Calculated properties

* Pb5S4Te (space group I4/m), (110) face, t_film = 20.1 Å: DFT-PBEsol surface energy γ 0.35 J/m2
* Ga2AlAsSb2 (space group P3m1), (11-20) face, t_film = 4.3 Å: DFT-PBE surface energy γ 0.38 J/m2
* CuPt-ordered InGaAs2 (space group R3m), (11-20) face, t_film = 4.2 Å: DFT (LDA) surface energy γ 0.56 J/m2
* L1₁-ordered PtCu, (10-10) face, t_film = 6.3 Å: AM05 (remark: doubtful: it includes the strain energy of another functional's geometry) surface energy γ 2.11 J/m2
* θ-tantalum nitride (space group P-6m2), (11-20) face, t_film = 7.4 Å: MACE-MPA-0 (machine-learned potential) surface energy γ 2.68 J/m2
* Pd3PtTe4 (space group P-3m1), (10-10) surface, 3.6 Å film: DFT-PBE (remark: doubtful: it includes the strain energy of another functional's geometry) surface energy γ 0.30 J/m2
* α-chromium, (111) face, t_film = 4.1 Å: DFT-PBEsol surface energy γ 3.74 J/m2 [measured: Cr (Im-3m): mean surface energy 2.3 J/m² (solid at melting point)]
* WMnAs (space group P4/nmm), (100) face, t_film = 3.8 Å: MACE-MPA-0 (machine-learned potential) surface energy γ 1.20 J/m2
* LaSi2TaO8 (space group I-4m2), (100) face, t_film = 10.3 Å: DFT-PBEsol surface energy γ 0.50 J/m2
* VCr3B3C (space group Amm2), (010) face, t_film = 4.4 Å: DFT (LDA) (remark: doubtful: it includes the strain energy of another functional's geometry) surface energy γ 4.42 J/m2
* ZnSiN2 (space group R3m), (11-20) surface, 7.6 Å film: DFT-PBE surface energy γ 0.99 J/m2
* rock-salt YSb (space group Fm-3m), (001) surface, 15.3 Å film: DFT-PBEsol surface energy γ 0.64 J/m2
* θ-Al2O3 (space group C2/m), (100) surface, 11.5 Å film: PBE+D3 (remark: doubtful: it includes the strain energy of another functional's geometry) surface energy γ 1.10 J/m2 [measured: Al2O3 (phase not stated): mean surface energy 0.905 J/m² (face)]
* CrB (chromium monoboride) (space group Cmcm), (001) face, t_film = 4.3 Å: CHGNet 0.3.0 (machine-learned potential) surface energy γ 2.45 J/m2
* GaBi (gallium bismuthide) (space group P4/nmm), (001) face, t_film = 14.1 Å: DFT-PBEsol surface energy γ 0.29 J/m2
* HfTiSi2 (space group P2_1/m), (010) face, t_film = 3.7 Å: optB88-vdW (remark: doubtful: it includes the strain energy of another functional's geometry) surface energy γ 2.01 J/m2
* RuO2 (ruthenium dioxide) (space group P4_2/mnm), (100) face, t_film = 8.9 Å: DFT-PBEsol surface energy γ 1.66 J/m2
* GaScN2 (space group R3m), (11-20) surface, 6.6 Å film: MACE-MPA-0 (machine-learned potential) surface energy γ 1.23 J/m2
* Tl4V2O7 (thallium pyrovanadate) (space group P-3m1), (10-10) face, t_film = 10.5 Å: SevenNet-0 (machine-learned potential) surface energy γ 0.17 J/m2
* MnFeNi (space group I4mm), (100) face, t_film = 3.6 Å: SevenNet-l3i5 (machine-learned potential) surface energy γ 2.39 J/m2
* NiSi (nickel monosilicide) (space group Pmmn), (010) face, t_film = 13.1 Å: DFT (LDA) (remark: doubtful: it includes the strain energy of another functional's geometry) surface energy γ 2.19 J/m2
* ZrO2 (space group P42/nmc), (100) surface, 10.8 Å film: DFT-r2SCAN (remark: doubtful: it includes the strain energy of another functional's geometry) surface energy γ 1.29 J/m2 [measured: ZrO2 (tetragonal, P42/nmc): mean surface energy 0.9 J/m² (powder, nanostructure, surface enthalpy, nanocrystalline, area from XRD crystallite size, oxide melt solution calorimetry)]
* ZrTiO4 (zirconium titanate) (space group Pmc2_1), (110) face, t_film = 3.6 Å: MACE-MPA-0 (machine-learned potential) (remark: doubtful) surface energy γ 0.42 J/m2
* RbPb2AsBr2 (space group P-6m2), (11-20) face, t_film = 4.3 Å: optB88-vdW (remark: doubtful: it includes the strain energy of another functional's geometry) surface energy γ 0.37 J/m2